First-principles data

Compound  Symmetry  Method  Result
InRhBr$_{6}$  C2, #5  HSE  theoretical E$_{g}$ (direct) 3.04 eV; bandgap calculated with spin–orbit coupling (SOC) 2.84 eV
NiVO(PO4)2  Pnma  HSE  theoretical E$_{g}$ (direct) 1.34 eV